DFT results

compound  symmetry  system  method  remark  result
ZrO2(-111) (monoclinic, clean surface)  -  surface O atom (bonded to N of the adsorbate; 2.7 Å above the adsorbate-free surface's top heavy atom) beside reacted NF3 (split into NO (with O from the slab, with no bond to the surface) and 3 × F (on Zr)), at a coverage of 0.75/nm²  r2SCAN+rVV10  other products may be lower  O–N bond length to the adsorbate 1.09 Å
bare RuAl(110) surface  -  O atom (bonded to N) of intact adsorbed NO, at a coverage of 1.00/nm²  r2SCAN+rVV10  at best metastable, as a reacted form is lower  bonded O–N distance 1.16 Å; vertical distance above the highest heavy atom of the adsorbate-free surface 3.2 Å
β-N4Si3  P63/m, #176  interstitial O atom, C1-symmetric defect with net charge +1  r²SCAN  -  length of the defect's O-N bond 1.319 Å; total magnetic moment (spin contribution) 1 μ_B
bare NiAl(110) surface  -  O atom (bonded to N, and to Al of the surface) of intact adsorbed N2O, at a coverage of 1.08/nm²  r2SCAN+rVV10  at best metastable, as a reacted form is lower  bonded O–N distance 1.37 Å; interatomic distance of the O-Al bond (adsorbate to substrate) 1.82 Å; vertical distance above the highest heavy atom of the adsorbate-free surface 1.8 Å
bare Cu(111)  -  O atom (in NO; bonded to N) of reacted FNO (split into F (on Cu) and NO (on Cu)), coverage 1.14 per nm²  r2SCAN+rVV10  other products may be lower  bonded O–N distance 1.20 Å; vertical distance above the highest heavy atom of the adsorbate-free surface 2.5 Å
AlN  -  interstitial O atom, q = 0, point group Cs  PBEsol at r2SCAN's lattice  -  length of the defect's O-N bond 1.465 Å
bare monoclinic HfO2(-111)  -  surface O atom (bonded to N of the adsorbate; 2.2 Å above the adsorbate-free surface's top heavy atom) beside reacted NF3 (split into NO (with O from the slab, with no bond to the surface) and 3 × F (on Hf)), coverage 0.76 per nm²  r2SCAN+rVV10  other products may be lower  O–N bond length to the adsorbate 1.10 Å
Ru(0001)-(2×2) with 0.25 ML of O in hcp sites  -  O atom (bonded to N) of intact adsorbed NO, at a coverage of 0.99/nm²  r2SCAN+rVV10  -  bonded O–N distance 1.16 Å; vertical distance above the highest heavy atom of the adsorbate-free surface 2.0 Å
bare CoSi2(111), ending in a Si-Co-Si trilayer  -  O atom (bonded to N, and to Si of the surface) of intact adsorbed N2O, coverage 0.91 per nm²  r2SCAN+rVV10  at best metastable, as a reacted form is lower  bonded O–N distance 1.37 Å; interatomic distance of the O-Si bond (adsorbate to substrate) 1.75 Å; vertical distance above the highest heavy atom of the adsorbate-free surface 1.7 Å
bare TiN(100) surface  -  O atom (bonded to N, and to Ti of the surface) of intact adsorbed N2O, at a coverage of 0.86/nm²  r2SCAN+rVV10  at best metastable, as a reacted form is lower  bonded O–N distance 1.32 Å; interatomic distance of the O-Ti bond (adsorbate to substrate) 2.14 Å; vertical distance above the highest heavy atom of the adsorbate-free surface 2.1 Å